First-principles data

Within r2SCAN+rVV10, a short-circuited IrAl/PbTiO$_{3}$/IrAl (001) heterostructure with Ir-terminated IrAl and with PbTiO$_{3}$ in the tetragonal P4mm phase (single-domain TiO$_{2}$-terminated slab, 17 cation layers thick, CsCl-type IrAl constrained to the slab's in-plane lattice, abrupt contacts, polarization directed away from the contact where layer numbering starts) (remark: not checked against measurements; the electrode is strained by up to 8.3%) is found to have a cation–anion polar displacement along the film normal in cation plane 1 of 0.26 angstrom, a cation–anion polar displacement along the film normal in cation plane 2 of 0.36 angstrom, a cation–anion polar displacement along the film normal in cation plane 3 of 0.29 angstrom, a cation–anion polar displacement along the film normal in cation plane 4 of 0.38 angstrom, a cation–anion polar displacement along the film normal in cation plane 5 of 0.29 angstrom and a cation–anion polar displacement along the film normal in cation plane 6 of 0.38 angstrom.
Within RPBE//rev-vdW-DF2, Si-terminated PtSi(011) bearing a NH$_{2}$ adlayer (axes b < a < c) (slab cell with a surface area of 1.58 nm²) (remark: not checked against measurements; the surface itself rearranges) is found to have an E$_{f}$ per adsorbate at 10.1 nm⁻² (average, referenced to NH$_{3}$(g) and H$_{2}$(g)) of -0.19 eV.